First-principles data

| Compound | Space group | System | measured | Functional | Remark | Ionization energy [eV] |
|---|---|---|---|---|---|---|
| Y$_{2}$HfO$_{5}$(110) surface | Cmcm, orthorhombic | terminated by 2 O, with O beneath, from the bulk band edges | - | DFT (r2SCAN) | - | 6.13 |
| Cl₅H₃IrK₂N(100) surface | Pnma | top layer H, then NH₂ (out of NH₂Cl), Cl (out of NH₂Cl) and IrCl₂, from the bulk band edges | - | hybrid DFT (HSE06) | - | 5.40 |
| AgPdF$_{6}$(100) surface | P-1, triclinic | F-terminated, with 2 F beneath, from the bulk band edges | - | DFT (r2SCAN) | - | 8.92 |
| Ba3Co(CN)3 | P63/m | (10-10) surface, ending in N over Ba, from the bulk band edges | - | DFT (r2SCAN) | - | 1.89 |
| Cu$_{2}$SiTe$_{3}$(11-1) surface | Cc, monoclinic | terminated by 2 Cu, with Te beneath, from the bulk band edges | - | r2SCAN+rVV10 | - | 4.71 |
| C$_{14}$H$_{18}$Cu$_{2}$N$_{2}$O$_{14}$(01-1) surface | P-1, triclinic | terminated by H (out of HO), with HO, 2 H, 2 H, O (out of HO) and H beneath, from the bulk band edges | - | hybrid DFT (HSE06) | - | 7.11 |
| Mg$_{3}$Nb$_{2}$O$_{8}$(010) surface | Cmce, orthorhombic | terminated by a half layer of MgO$_{2}$, with 2 O beneath, from the bulk band edges | - | hybrid DFT (HSE06) | - | 8.50 |
| Zn$_{3}$GeF$_{8}$(010) surface | Cm, monoclinic | Zn$_{3}$GeF$_{8}$-terminated, with Zn$_{3}$GeF$_{8}$ beneath, from the bulk band edges | - | DFT (r2SCAN) | - | 7.34 |
| Ba$_{3}$VO$_{5}$(110) surface | I4/mcm, tetragonal | Ba-terminated, with Ba$_{2}$O$_{2}$ beneath, from the bulk band edges | - | hybrid DFT (HSE06) | - | 4.72 |
| BiAsN | Cm | (001) surface, ending in Bi over As, from the bulk band edges | - | hybrid DFT (HSE06) | - | 3.79 |
| Rb2HgSnTe4 | I-42m | (101) surface, ending in half a plane of RbSn over Te, from the bulk band edges | - | hybrid DFT (HSE06) | - | 4.86 |
| BiInO$_{3}$(11-1) surface | C2/c, monoclinic | O-terminated, with BiO$_{2}$ beneath, from the bulk band edges | - | hybrid DFT (HSE06) | - | 7.53 |
| monoclinic Gd$_{2}$O$_{3}$(100) surface | - | GdO-terminated, with O beneath, from the bulk band edges | - | DFT (r2SCAN) | - | 4.45 |
| Cu$_{2}$MgSiS$_{4}$(105) surface | I-42m, tetragonal | Cu-terminated, with S and Mg beneath, from the bulk band edges | - | DFT (r2SCAN) | - | 5.20 |
| cubic Cs$_{3}$Sb(100) surface | Fm-3m, cubic | terminated by a half layer of Cs, with CsSb beneath, from the bulk band edges | Cs3Sb (phase not stated): ionisation energy 2 eV (sum of gap and electron affinity) | hybrid DFT (HSE06) | The ionisation energy lies outside the usual range, so it may be wrong | 1.52 |
| Sr2Bi2O5 | P21/m | (100) surface, ending in O over Bi, from the bulk band edges | - | hybrid DFT (HSE06) | - | 5.59 |
| La2Mn2O3Se2 | I4/mmm | (103) surface, ending in half a plane of MnO over Se, from the bulk band edges | - | DFT (r2SCAN) | - | 4.04 |
| Sr$_{2}$ZnF$_{6}$(010) surface | Cmce, orthorhombic | F-terminated, with Sr beneath, from the bulk band edges | - | hybrid DFT (HSE06) | - | 8.31 |
| Sr2YTaO6 | P21/c | (010) surface, ending in O over O and SrO, from the bulk band edges | - | DFT (r2SCAN) | - | 6.41 |
| LaNiO$_{2}$(O$_{2}$) | P-1, triclinic | (110) surface, O-terminated, with O and LaNi beneath, from the bulk band edges | - | r2SCAN+U | - | 5.38 |
| Fe$_{2}$GeO$_{5}$(010) surface | P-1, triclinic | Fe$_{2}$O$_{4}$-terminated, with FeGe$_{2}$O$_{4}$ beneath, from the bulk band edges | - | hybrid DFT (HSE06) | - | 7.16 |
| RbBa$_{4}$Sb$_{3}$O(100) surface | I4/mcm, tetragonal | terminated by 2 Ba, with Sb beneath, from the bulk band edges | - | r2SCAN+rVV10 | - | 2.45 |
| AgGaTeS(101) surface | I2$_{1}$2$_{1}$2$_{1}$, orthorhombic | Te-terminated, with Ga beneath, from the bulk band edges | - | r2SCAN+rVV10 | - | 5.51 |
| Ba$_{3}$Ga$_{4}$O$_{9}$(001) surface | P-1, triclinic | Ga-terminated, with 3 O, Ba and BaGaO beneath, from the bulk band edges | - | hybrid DFT (HSE06) | - | 6.46 |
| Li3As | P63/mmc | (10-10) surface, ending in half a plane of Li over Li2As, from the bulk band edges | - | hybrid DFT (HSE06) | - | 3.24 |
| C$_{14}$H$_{18}$O$_{12}$S$_{2}$Zn(021) surface | P-1, triclinic | terminated by H (out of C$_{2}$HO$_{3}$), with H (out of 3 H), O, 3 H, 2 H (out of 3 H), C$_{2}$O$_{3}$ (out of C$_{2}$HO$_{3}$) and C$_{2}$HO beneath, from the bulk band edges | - | r2SCAN+rVV10 | - | 5.86 |
| Hg$_{2}$Cd$_{2}$ZnTe$_{5}$(001) surface | I-4m2, tetragonal | terminated by a half layer of Hg, with Te and Hg beneath, from the bulk band edges | - | r2SCAN+rVV10 | - | 4.99 |
| Cs$_{2}$PSe$_{5}$(100) surface | P-1, triclinic | Se-terminated, with Cs beneath, from the bulk band edges | - | hybrid DFT (HSE06) | - | 5.29 |
| 2H-AgCoO$_{2}$(10-11) surface | - | terminated by a half layer of Co, with O beneath, from the bulk band edges | - | hybrid DFT (HSE06) | - | 5.65 |
| GdP5 | P21/m | (010) surface, ending in GdP over P, from the bulk band edges | - | DFT (r2SCAN) | - | 4.34 |
| Ba3YScS6 | R-3c | (01-12) surface, ending in half a plane of BaY over S, from the bulk band edges | - | r2SCAN+rVV10 | - | 3.74 |
| antarcticite (CaCl$_{2}$·6H$_{2}$O) | - | (10-11) surface, H-terminated, with HO$_{2}$ beneath, from the bulk band edges | - | hybrid DFT (HSE06) | - | 8.07 |